{"formula": "the gas-phase dissociative electron attachment e⁻ + Si(O)H(OH) → SiH(OH) + O⁻", "xc": "r²SCAN-D4//ωB97X-D3(BJ)", "remark": "not checked against measurements", "thermochemical threshold energy at 0 K [eV]": 4.97}
{"formula": "electron-attachment-induced cleavage of vapor-phase MoO2Cl(OH) into neutral MoO2(OH) and the atomic chlorine anion", "xc": "PBE0-D3(BJ)//ωB97X-D3(BJ)", "remark": "not checked against measurements", "thermochemical threshold energy at 0 K [eV]": 0.75}
{"formula": "electron-induced loss of a singly charged fluorine cation from gas-phase CHFCl leaving neutral CHCl and 2 free electrons", "xc": "CCSD(T)//ωB97X-D3(BJ)", "remark": "not checked against measurements; a ground state's spin is unsure; spin-contaminated", "thermochemical threshold energy at 0 K [eV]": 22.11}
{"formula": "gas-phase dissociative ionization e⁻ + HfCl(OMe) → HfCl⁺ + OCH3 + 2 e⁻", "xc": "PBE0-D3(BJ)//ωB97X-D3(BJ)", "remark": "not checked against measurements; the spin-orbit correction may lower a closed shell slightly too much", "thermochemical threshold energy at 0 K [eV]": 12.07}
{"formula": "electron-impact ion-pair formation of Rh⁺ and Br⁻ from gas-phase RhBr", "xc": "ωB97M-V//ωB97X-D3(BJ)", "remark": "not checked against measurements; an atom's spin-orbit lowering may be too small", "thermochemical threshold energy at 0 K [eV]": 7.08}
{"formula": "CHF2CHCF3⁻ + F dissociation channel of electron attachment to an isolated CF3CHFCHF2 molecule", "case": "parent molecule: 1,1,1,2,3,3-hexafluoropropane", "xc": "r²SCAN-D4//ωB97X-D3(BJ)", "remark": "not checked against measurements", "thermochemical threshold energy at 0 K [eV]": 2.23}
{"formula": "the gas-phase dissociative ionization e⁻ + Mo(CO)3(PF3) → Mo(CO)2(PF3) + CO⁺ + 2 e⁻", "xc": "r²SCAN-D4//ωB97X-D3(BJ)", "remark": "not checked against measurements", "thermochemical threshold energy at 0 K [eV]": 15.58}
{"formula": "gas-phase dissociative electron attachment e⁻ + SiCpCl → SiCl + Cp⁻", "xc": "B2GP-PLYP-D3(BJ)//ωB97X-D3(BJ)", "remark": "not checked against measurements", "thermochemical threshold energy at 0 K [eV]": 1.39}
{"formula": "dissociative (e,2e) ionization of gas-phase Zn(CF3) to Zn⁺ and neutral CF3", "xc": "ωB97M-V//ωB97X-D3(BJ)", "remark": "not checked against measurements", "thermochemical threshold energy at 0 K [eV]": 10.17}
{"formula": "gas-phase dissociative ionization e⁻ + Ta(tBu)Cl4 → Ta(tBu)Cl3 + Cl⁺ + 2 e⁻", "xc": "r²SCAN-D4//ωB97X-D3(BJ)", "remark": "not checked against measurements", "thermochemical threshold energy at 0 K [eV]": 16.88}
{"formula": "gas-phase ion-pair dissociation e⁻ + GaCl3(PH3) → GaCl2(PH3)⁺ + Cl⁻ + e⁻", "xc": "PBE0-D3(BJ)//ωB97X-D3(BJ)", "remark": "not checked against measurements", "thermochemical threshold energy at 0 K [eV]": 7.49}
{"formula": "gas-phase ion-pair formation e⁻ + cyclohexene → C6H9⁺ (SMILES [CH]1C=CCCC1) + H⁻ + e⁻", "xc": "ωB97M-V//ωB97X-D3(BJ)", "remark": "not checked against measurements", "thermochemical threshold energy at 0 K [eV]": 9.66}
{"formula": "the gas-phase dissociative electron attachment e⁻ + Mo(NtBu)Cl2 → Mo(NtBu)Cl⁻ + Cl", "xc": "B2GP-PLYP-D3(BJ)//ωB97X-D3(BJ)", "remark": "not checked against measurements; spin-contaminated", "thermochemical threshold energy at 0 K [eV]": 2.97}
{"formula": "electron-induced ionization and fragmentation of an isolated Sb(CF3)3 molecule into a rearranged Sb(CF3)2⁺ ion and a neutral CF3 fragment (2 outgoing electrons)", "xc": "ωB97M-V//ωB97X-D3(BJ)", "remark": "not checked against measurements", "thermochemical threshold energy at 0 K [eV]": 10.96}
{"formula": "gas-phase ion-pair formation e⁻ + Ir(C5Me5)(CO)2 → Ir(CO)2⁻ + C5Me5⁺ + e⁻", "xc": "PBE0-D3(BJ)//ωB97X-D3(BJ)", "remark": "not checked against measurements", "thermochemical threshold energy at 0 K [eV]": 8.80}
{"formula": "electron-attachment-induced cleavage of vapor-phase ReCl5 into neutral ReCl4 and the atomic chlorine anion", "xc": "r²SCAN-D4//ωB97X-D3(BJ)", "remark": "not checked against measurements", "thermochemical threshold energy at 0 K [eV]": -0.68}